First-principles data

CH<sub>3</sub>I* decomposition to CH<sub>3</sub>* + I* on the Si termination of C49-TiSi<sub>2</sub>(021) in the a < c < b cell setting / rev-vdW-DF2 (remark: this method missed its lab check) / activation energy from the adsorbed reactant 0.55 eV / saddle-point energy with respect to the gaseous reactant 0.00 eV
quartz (SiO<sub>2</sub>) (P3<sub>2</sub>21), carbon–nitrogen defect pair (C<sub>Si</sub>–N<sub>O</sub>), charge -1, C1 symmetry, local vibrational mode: the 2nd highest of 4, in a phonon gap / DFT-r2SCAN (remark: the structure may be metastable in r2SCAN) / KE(defect C)/KE(mode) 0.34 / fractional contribution to the mode kinetic energy from a Si neighbour 1.63 Å away from the N of the defect 0.18 / KE(defect N)/KE(mode) 0.16 / fractional contribution to the kinetic energy of the mode from one oxygen atom located 1.45 Å from the defect carbon 0.06 / fractional contribution to the kinetic energy of the mode from one oxygen atom located 1.46 Å from the defect carbon 0.05 / fractional contribution to the kinetic energy of the mode from one oxygen atom located 1.49 Å from the defect carbon 0.03
single Ru adatom on the Cu(100) surface whose outermost layer is one-quarter Al / DFT-PBEsol (remark: not checked against measurements; the added element's arrangement is assumed) / hopping barrier along the easiest diffusion direction 0.948 eV / activation energy for adatom exchange with a surface atom 0.766 eV
bcc Mo(001)/Cl (6.7 atoms/nm²)/bcc Mo(001) interface, stacking from bottom to top, close-packed rows parallel / RPBE (remark: the same calculation in r2SCAN missed its lab check; an idealized interface; the parted faces rebuild) / W<sub>sep</sub> (weakest cleavage plane) 1.13 J/m2
low-density amorphous InGaZnO<sub>4</sub> (5.24 g/cm³), Ga atom (bonded to 5 O; 2.90 Å from the defect) at an O vacancy holding two H (charge +2; as one H on metal and a hydroxyl; the missing O was bonded to 2 In and 2 Zn; nearest metals In at 2.0 Å, In at 2.2 Å, Zn at 2.2 Å, Zn at 2.3 Å and Ga at 3.4 Å) / DFT-r2SCAN (remark: such values missed their lab check; a learned potential made the glass) / ⁷¹Ga quadrupolar coupling constant C_Q -17.3 MHz / electric field gradient asymmetry parameter 0.58
amorphous In-Ga-Zn-O (In:Ga:Zn = 1:3:6), O atom (bonded to 1 In, 1 Ga and 1 Zn; 3.29 Å from the defect) at an O vacancy (charge +2; the missing O was bonded to 1 In and 2 Zn; nearest metals In at 2.3 Å, Zn at 2.6 Å, Zn at 2.9 Å, Zn at 2.9 Å and Zn at 3.1 Å) / DFT-r2SCAN (remark: such values missed their lab check; a learned potential made the glass) / NQCC C_Q for ¹⁷O 5.55 MHz / electric field gradient asymmetry parameter 0.58
aqueous half-reaction [Ru(C2H4NO2)(H2O)4]²⁺ + e⁻ ⇌ [Ru(C2H4NO2)(H2O)4]⁺, ligand, in any protonation state: glycinate / PBE0-D3(BJ)/SMD//B3LYP-D4 with no outer waters and a literature proton hydration energy (remark: the same calculation in ωB97M-V/SMD missed its lab check; the method's mean absolute error on like measurements is 0.38 V) / standard half-cell reduction potential versus SHE 0.21 V
dissociation of an isolated WH<sub>3</sub> molecule into WH<sub>2</sub> and H⁻ upon capture of a free electron / B2GP-PLYP-D3(BJ)//ωB97X-D3(BJ) (remark: not checked against measurements) / thermochemical threshold E<sub>th</sub>(0 K) 2.35 eV
reaction Rh(acac)3* → Rh(acac)2* + acac* on Si-terminated MnP-type RhSi(011) (axes b < a < c), acac: acetylacetonate / optB88-vdW//rev-vdW-DF2 (remark: this method puts whole depositions too far uphill) / surface reaction energy ΔE, each adsorbate in its own cell -3.25 eV
a-InZnO (In:Zn = 1:1), In atom (neighbours O at 2.03, 2.07, 2.10, 2.22 and 2.35 Å; H at 2.42 Å; nearest metal Zn at 3.18 Å; 2.42 Å from the defect) at interstitial H (charge 0; as H on metal; nearest metals Zn at 1.6 Å, Zn at 1.9 Å, In at 2.4 Å, Zn at 3.1 Å and Zn at 3.2 Å) / DFT-r2SCAN (remark: a learned potential made the glass; the structure isn't a minimum in HSE06; this form is never the stable one in HSE06) / s-projected atomic spin population (PAW sphere) -0.003 electrons / spin-up minus spin-down p occupancy of the atom's PAW sphere -0.003 electrons / d spin density integrated over the atom's PAW sphere 0.002 electrons
HfO<sub>2</sub>(-111) (monoclinic, hydroxylated, terminal OH 2.3/nm², bridging OH 2.3/nm²), band of the skeletal bend at C bonded to C and two O (mixed with the skeletal bend at Hf bonded to seven O; symmetric C-F stretch of CF bonded to C and two F; the higher in wavenumber of 2 such; one mode per cell) at the reacting site after the step OH* + CF3COOH → O2CCF3* + H2O, computational cell 1.3 nm² in area / rev-vdW-DF2 (remark: not checked against measurements; the product may have lower forms) / IR intensity per cell from the dynamic dipole normal to the surface 16 km/mol
the gas-phase dissociative electron attachment e⁻ + IrO2Br → IrO2 + Br⁻ / CCSD(T)//ωB97X-D3(BJ) (remark: not checked against measurements; some of this molecule's thresholds have a large triples correction) / thermochemical threshold E<sub>th</sub>(0 K) -0.27 eV
gas-phase reaction PH2(OMe) → PH + MeOH / transition-state theory on r2SCAN-D4//PBE0-D3(BJ) (remark: not checked against measurements; the products need a change of spin) / log10(k∞/s⁻¹) at 200 °C -14.7 / log10(k∞/s⁻¹) at 300 °C -9.8 / log10(k∞/s⁻¹) at 400 °C -6.2
the gas-phase dissociation CrO(OH) → CrO + OH / ωB97M-V//ωB97X-D3(BJ) (remark: not checked against measurements) / D_0 4.53 eV
amorphous In-Ga oxide (In:Ga = 3:1), O atom (bonded to 2 In and 1 Ga; 3.43 Å from the defect) at an O vacancy holding one H (charge +1; as H on metal; the missing O was bonded to 1 In and 2 Ga; nearest metals Ga at 2.1 Å, In at 2.3 Å, Ga at 2.7 Å, Ga at 3.3 Å and In at 3.5 Å) / DFT-r2SCAN (remark: such values missed their lab check; a learned potential made the glass) / NQCC C_Q for ¹⁷O 5.80 MHz / electric field gradient asymmetry parameter 0.67
α-Al<sub>2</sub>O<sub>3</sub> (R-3c), substitutional arsenic impurity at the aluminum site, +2 charge state, 1 × 10²⁰ defects per cm³, excluding phonon scattering by free carriers / r2SCAN + T-matrix and Boltzmann transport (remark: this method missed its lab check on dopants that give free carriers; the defect's scattering is probably a little low) / mean inverse phonon lifetime at 2 THz from defect-induced force-constant changes alone 0.11 ns⁻¹ / mean inverse phonon lifetime at 3 THz from defect-induced force-constant changes alone 0.59 ns⁻¹ / mean inverse phonon lifetime at 4 THz from defect-induced force-constant changes alone 2.1 ns⁻¹ / mean inverse phonon lifetime at 6 THz from defect-induced force-constant changes alone 19 ns⁻¹ / mean inverse phonon lifetime at 8 THz from defect-induced force-constant changes alone 64 ns⁻¹ / mean inverse phonon lifetime at 12 THz from defect-induced force-constant changes alone 120 ns⁻¹
amorphous In-Ga-Zn-O (In:Ga:Zn = 3:2:1), O atom (bonded to 2 In and 1 Ga; 3.38 Å from the defect) at an O vacancy (charge 0; the missing O was bonded to 2 In and 1 Ga; nearest metals In at 1.7 Å, In at 1.8 Å, Ga at 2.4 Å, In at 3.0 Å and Ga at 3.4 Å) / DFT-r2SCAN (remark: not checked against measurements; a learned potential made the glass; with the core hole its sign may differ) / initial-state ΔBE(O 1s) vs. the O mean in the defect-free film 0.12 eV / O 1s binding energy shift without final-state effects, relative to the same atom in the absence of the defect 0.01 eV
β-Si<sub>3</sub>N<sub>4</sub> (P6<sub>3</sub>/m), substitutional carbon impurity at the nitrogen site, substitutional on Wyckoff letter c (multiplicity 2), silicon coordination number 3, mean neighbour distance 1.73 Å / DD-RSH-CAM (remark: this method missed its lab check on levels) / 0–0 transition energy for electron capture starting from charge state 0 3.65 eV / relaxation energy for electron capture in charge state 0 0.98 eV / average phonon energy for electron capture in charge state 0 95 meV / lower limit on the Huang–Rhys factor for electron capture by a center of charge 0 10.3 / classical ΔE<sub>b</sub> for nonradiative electron capture at charge 0 1.83 eV / emission maximum assuming radiative electron capture by a center of charge 0 2.67 eV
atomic Cl adsorbed on amorphous Si2N2O with 1.7 NH2, 3.4 OH and 3.4 NH per nm², θ = 0.85 nm⁻² / r2SCAN+rVV10 (remark: not checked against measurements; one small patch, and a learned potential made the glass; the surface is metastable, as it has a lower form) / adsorbate binding energy E<sub>b</sub> (more negative = stronger binding) -1.32 eV / adsorption energy referenced to half a gas-phase Cl<sub>2</sub> molecule -0.01 eV
Heusler Ni<sub>2</sub>HfAl (Fm-3m), r2SCAN-optimized geometry / DFT-PBEsol / average Fermi velocity 4.26 ×10⁵ m/s
the gas-phase reaction Zn(C2H5)(hfac) → ZnH(hfac) + C2H4, hfac: hexafluoroacetylacetonate / PBE0-D3(BJ) (remark: the same calculation in ωB97M-V missed its lab check on main-group barriers) / Eyring activation enthalpy at 298 K (single step) 193.6 kJ mol⁻¹ / activation entropy at 298 K and 1 bar (one step) -19 J/(mol K)
gaseous Ag(O2CH), name: (formato)silver / r2SCAN-D4//ωB97X-D3(BJ) (remark: not checked against measurements) / ionisation energy (vertical) 9.37 eV / adiabatic IE 9.14 eV / vertical electron affinity (VEA) 1.31 eV / adiabatic electron affinity (AEA) 1.47 eV / vertical detachment energy of the anion 1.72 eV
rutile TiO<sub>2</sub>, substitutional silver impurity at the titanium site, net spin moment: 1 μB for charge -2, 0 μB for charge -3 / DFT-r2SCAN (remark: depends on the cell's size; such values missed their lab check) / Franck–Condon energy E<sub>FC</sub> in final charge state -2, from the ground-state geometry of initial charge state -3 0.63 eV / dimensionless Huang–Rhys coupling constant S for the defect relaxing in charge state -2 from its charge -3 geometry 12 / effective harmonic phonon energy of the q = -2 potential energy curve in the -2/-3 configuration coordinate diagram 39 meV / Franck–Condon energy E<sub>FC</sub> in final charge state -3, from the ground-state geometry of initial charge state -2 0.65 eV / dimensionless Huang–Rhys coupling constant S for the defect relaxing in charge state -3 from its charge -2 geometry 14 / effective harmonic phonon energy of the q = -3 potential energy curve in the -2/-3 configuration coordinate diagram 36 meV
atomic P adsorbed on Rh(111) / optB88-vdW//rev-vdW-DF2 (remark: the same calculation in rev-vdW-DF2 missed its lab check) / energy of formation from PH<sub>3</sub>(g) and H<sub>2</sub>(g) -2.18 eV
O-site N dopant in amorphous InGaZnO (In/Ga/Zn = 3/1/1) / HSE06 (relaxed in HSE06) (remark: a learned potential made the glass; not checked against measurements, and a related check on crystals missed) / standard deviation of the (+1/-1) charge transition level over sites 0.32 eV / standard deviation of the (+1/0) charge transition level over sites 0.31 eV / standard deviation of the (0/-1) charge transition level over sites 0.40 eV / std. dev. among sites of the +1/-1 transition energy level w.r.t. the VBM 0.28 eV / std. dev. among sites of the +1/0 transition energy level w.r.t. the VBM 0.27 eV / std. dev. among sites of the 0/-1 transition energy level w.r.t. the VBM 0.38 eV
alpha-GeSe (Pnma), carbon at an interstitial site / DD-RSH-CAM (remark: a lower state may be missing; a further charge may be stable; this method missed its lab check) / minimum stable charge state -2 e
Au<sub>2</sub>Ga (Cmc2<sub>1</sub>), r2SCAN-optimized geometry with lattice parameters a < c < b / DFT-PBEsol / Sharvin conductance per unit area through the (111) plane 0.312 ×10¹⁵ S/m²
gaseous CF3O, name: trifluoromethoxy radical / ωB97X-D3(BJ) / bond length between C and F 1.334 angstrom / C–O distance 1.359 angstrom
bixbyite In<sub>2</sub>O<sub>3</sub>, substitutional lithium impurity at the indium site, lowest-energy structure taken separately for each charge / DFT-r2SCAN (remark: not checked against measurements) / (2-/0) transition level above the valence band 0.91 eV / pressure dependence of the (0/-2) level above E<sub>V</sub>, d(E<sub>T</sub> − E<sub>V</sub>)/dP 10 meV/GPa / rate of change with pressure of E<sub>C</sub> − E<sub>T</sub> for the (0/-2) level 24 meV/GPa
monolayer WSSe (S-W-Se from bottom to top) on monolayer WSe<sub>2</sub> with AbA CbC stacking, stacking sequence read from the bottom up, capital letters denote anions, lattice-matched by strain / rev-vdW-DF2 (remark: not checked against measurements) / valence band edge E<sub>v</sub> relative to the vacuum above the top surface -4.657 eV / CB edge position vs. top vacuum level -3.691 eV
the reaction RuF* + H* → Ru* + HF* on Ru(0001) / rev-vdW-DF2 (remark: the saddle is only one stage's, and another may be higher; DFT didn't follow the whole path) / transition-state Ru–F bond length for the bond being broken 2.10 angstrom / F–H distance in the transition state, forming bond 1.29 angstrom / absolute value of the transition-state imaginary frequency, frozen slab 1145 cm⁻¹ / q<sub>Bader</sub>(ads) at the TS -0.11 e / ZPVE correction to the forward barrier height -0.09 eV
rock salt Al0.75Sc0.25N with P on 8.33% of the anion sites, zero stress, one Al<sub>36</sub>Sc<sub>12</sub>P<sub>4</sub>N<sub>44</sub> special quasirandom structure (SQS) / DFT-PBEsol (remark: the same calculation in r2SCAN+rVV10 missed its lab check) / ΔE vs. wurtzite (B4) 202.8 meV per formula unit